| Formula | Space group | System | experimental value | Functional | Remark | Result |
|---|---|---|---|---|---|---|
| monoclinic La2Y2PSbBi2 | P2/m | (100) biaxial strain, ε = -2.4% | - | r2SCAN+SOC | - | electronic density of states near the Fermi level (within about 0.2 eV) 0.157 states/eV per atom |
| rhombohedral MnCr3Hf2 | R-3m | uniaxially strained by +1.2% along [11-20] | - | r2SCAN meta-GGA | - | volume per atom 14 Å³/atom |
| Li5PTe | P4/mmm | - | - | MACE-MPA-0 (machine-learned potential) | - | formation energy per atom -0.8 eV atom⁻¹ |
| hexagonal MnCo4Fe | P6/mmm | under uniaxial strain of +2.4% in the [0001] direction, other dimensions fixed | - | PBEsol+SOC | doubtful | computed band gap 0.0 eV |
| tetragonal InAuSc2 | P4/mmm | under an applied pressure of 0.5 GPa | - | DFT-LDA | - | electronic density of states near the Fermi level (within about 0.2 eV) 0.773 states/eV per atom |
| Cs2KLa3Te6 | C2/m | - | - | DFT (PBEsol) | - | bulk modulus B 27 GPa |
| hexagonal Zn3Si | P6_3/mmc | - | - | DFT (PBEsol) | without LO-TO splitting | highest Γ-point phonon frequency 248 cm-1 |
| wurtzite CdSe | - | (10-10) biaxial strain, ε = -0.5% | unstrained CdSe (P63mc): band gap 1.7 eV (bulk) | BEEF-vdW | - | computed band gap 0.5 eV |
| monoclinic In3Na2Cl5 | C2/m | - | - | r2SCAN meta-GGA | - | harmonic mean of the directional hole effective masses 0.775 m0; ω_max(Γ) of the simulation cell 208.2 cm-1 |
| orthorhombic MoCrV3 | Cmcm | - | - | DFT (PBEsol) | - | bulk modulus B 228 GPa |
| rhombohedral Lu2AsBi | R-3m | (0001) biaxial strain, ε = +2.4% | - | HISS | without LO-TO splitting | highest Γ-point phonon frequency 156 cm-1 |
| orthorhombic BiLi4K2As | Pmm2 | - | - | PBEsol+D3(BJ) | - | harmonic mean of the directional hole effective masses 0.251 m0; Voigt–Reuss–Hill shear modulus 13.98 GPa; Hill-averaged Young's modulus 34.28 GPa; ω_max(Γ) of the simulation cell 438.8 cm-1; ΔE_mix vs. Pmmn KLi2Bi and Pmmn KLi2As 12.42 meV per atom; Poisson's ratio (Hill) 0.226 |
| Ce3Tl3Se2STe3 | Cm | - | - | DFT (PBEsol) | - | maximum local spin moment 0.912 μ_B |
| tetragonal AlNi4Co2Ge5 | I4/mmm | - | - | r2SCAN meta-GGA | - | lowest ω_opt(Γ) (< 0 if imaginary) 57.96 cm-1 |
| orthorhombic ZnSiO3 | Amm2 | - | - | HSE06 hybrid DFT | - | lowest ω_opt(Γ) (< 0 if imaginary) 88.63 cm-1 |
| orthorhombic CdMgSeS | Pmm2 | - | - | HSE06 hybrid DFT | without LO-TO splitting | highest Γ-point phonon frequency 276 cm-1 |